Within r²SCAN, the (112) surface of HfCu2 (space group I4/mmm) is found to have a WF of 3.47 eV. a CaGa₅(213̄2) slab (space group P6/mmm) was studied in r2SCAN+rVV10, where its WF equals 4.01 eV. The (001) surface of Sc2TiN3 (space group Immm) was studied in r²SCAN, where its WF equals 2.37 eV. Within r2SCAN+rVV10, the (100) surface of RhTe2 (space group Pa-3) is found to have a WF of 4.61 eV. Within r²SCAN, a Sc₅O₆(111̄) slab (space group C2/m) is found to have a WF of 2.96 eV. a TaV(111) slab (space group Cmmm) was studied in r²SCAN, where its WF equals 4.68 eV. a Sc₈C₂N₃(111) slab (space group C2/m) was studied in r²SCAN, where its WF equals 3.12 eV. Within r²SCAN, a LiMg₃Rh₂(011̄1) slab (space group P3̄m1) is found to have a WF of 3.19 eV. a Zr₄CuGe(112) slab (space group P4/mcc) was studied in r²SCAN, where its WF equals 3.54 eV. Within r2SCAN+rVV10, a Sc₅Ge₃(112̄2) slab (space group P6₃/mcm) is found to have a WF of 3.58 eV. Within GGA-PBEsol, a B1 scandium monosulfide(100) slab is found to have a WF of 2.94 eV. The (105) surface of Ca2GdO3 (space group Immm) was studied in r2SCAN+rVV10, where its WF equals 3.31 eV. Within r²SCAN, the (001) surface of TmCoB (space group P4/nmm) (no spin) is found to have a WF of 3.42 eV. a Ni₂CrS₄(110) slab (space group Imma) was studied in r²SCAN, where its WF equals 5.61 eV. a Mn₂Ga₂Ge(112̄) slab (space group C2/m) was studied in r²SCAN, where its WF equals 4.46 eV. Within r²SCAN, a PdBi₃(100) slab (space group Im3̄) is found to have a WF of 4.23 eV. a Sc₂Ni₃Ru(101̄2) slab (space group P6₃/mmc) was studied in r²SCAN, where its WF equals 3.58 eV. a Mg₆AuIn₃(105) slab (space group P4/mmm) was studied in r²SCAN, where its WF equals 3.83 eV. Within r²SCAN, a Rh₂PtSn₄(101̄1) slab (space group R3̄m) is found to have a WF of 4.37 eV. a BaRu₃O₉(021) slab (space group P2₁/m) was studied in r²SCAN, where its WF equals 5.43 eV. a Sc₂Ni₃Ir(011̄2) slab (space group R3̄m) (no spin) was studied in r²SCAN, where its WF equals 3.89 eV. a Co₃PbSn₅(100) slab (space group C2/m) was studied in r²SCAN, where its WF equals 4.05 eV. The (0001) surface of Ca2Al3Si (space group R-3m) was studied in r²SCAN, where its WF equals 2.83 eV. a Ta₂Ni₃(111) slab (space group P4/nmm) (no spin) was studied in r²SCAN, where its WF equals 4.47 eV. Within r²SCAN, an YNb₄S₈(0001) slab (space group P6₃/mmc) is found to have a WF of 2.73 eV. Within r2SCAN+rVV10, a Hf₃C₂O(310) slab (space group C2/m) is found to have a WF of 2.62 eV. The (001) surface of K2MnO4 (space group Pnma) was studied in r²SCAN, where its WF equals 3.65 eV. Within r²SCAN, the (11-26) surface of Zr9O2N4 (space group P-3c1) is found to have a WF of 2.91 eV. a Mn₅Fe₅Si₆(110) slab (space group Amm2) (no spin) was studied in r²SCAN, where its WF equals 4.87 eV. a Mg₂Cu(131) slab (space group Fddd) was studied in r²SCAN, where its WF equals 3.88 eV. Within r²SCAN, a Pt₇CdGe₂(114) slab (space group I4/mmm) is found to have a WF of 5.12 eV. Within r²SCAN, the (01-12) surface of HfTiAl (space group P-3m1) is found to have a WF of 4.16 eV.